Simulation summary

NaSnF₂Br (0 0 1) (space group P2₁/m, no. 11), 7.7 Å film / MS0 / ionisation energy 5.8 eV
CuAgSi4P6 (space group Cm) / r²SCAN+D4 / E_form -0.2 eV per atom
Fe2Ni7 (space group P-31m) / BEEF-vdW / mean density of states in a window of roughly ±0.4 eV centred on EF 1.087 states/eV per atom / degree of spin polarisation around EF -64.01 % / maximum site-projected spin moment 2.676 Bohr magnetons
ScIrCoB₂ (space group I-4m2, no. 119), V_Sc⁰, 25-atom cell / DFT (PBEsol) / mean density of states in a window of roughly ±0.4 eV centred on EF 0.522 states/eV per atom
ordered Cs₀.₆Li₀.₄Br (space group Imm2, no. 44), V_Br⁰ (3-fold site), 30-atom cell, from the pure elements / vdW-DF2 (remark: doubtful: it includes the strain energy of another functional's geometry) / formation enthalpy 4.5 eV
PbGe₂Br₆, V_Br⁰ (next to 3 Ge) in a sheet, 27-atom cell / HISS / ionisation energy 5.2 eV
Mn₄Al₃, (001)-cut slab, about 10 Å thick ({100} on the underlying cubic axes), with Cd for the outermost Al / DFT (PBEsol) / average nearest-neighbour interatomic distance 2.484 Å / vertical height h between the lowest and highest atoms 9.398 Å / nearest-neighbour distance from a substitution site to the rest of the slab 2.786 Å
AlB2-type BaGa2 (space group P6/mmm) / DFT (r2SCAN) (remark: doubtful: the k-mesh, or the interpolation on it, may be too coarse) / a-axis lattice constant 4.399 Å / unit-cell parameter c 5.165 Å / mean interatomic distance between gallium and its 3 nearest neighbouring atoms 2.540 Å [experiment: a = 4.432, c = 5.064 Å (AlB2 type)]
LaAg₃Al (space group I4mm, no. 107), Sn_Al, 1 in 5 / optB88-vdW / mean density of states in a window of roughly ±0.4 eV centred on EF 0.645 states/eV per atom
AlB2-type magnesium diboride (10-11), 8.5 Å film / r²SCAN+rVV10 / surface energy per unit area 2.1 J/m²
V₃Ru (1 1 0) (space group Fm-3m, no. 225), 6.3 Å film / mBEEF / work function 4.8 eV
YFBr₂, V_Br⁰ in a sheet, 36-atom cell / AM05 (remark: doubtful) / ionisation energy 3.5 eV
CsZnInP₂ (0 1 0) (space group C2/m, no. 12), 4.2 Å film / r²SCAN+D4+SOC (remark: doubtful: it includes the strain energy of another functional's geometry) / surface energy per unit area 0.5 J/m²
FrSnBr3 (space group Pm-3m), neutral Fr vacancy, 35-atom cell, from the pure elements / DFT (PBEsol) / formation enthalpy 3.1 eV
Cu3SbTe4 (space group Pmn21) / PET-MAD-S 1.6 (machine-learned potential) / E_form -0.1 eV per atom
BaVF₆ (space group R-3, no. 148) / PET-OMat-S+D3(BJ) (machine-learned potential) (remark: doubtful: the cell is unstable against strain in DFT) / bulk modulus 44 GPa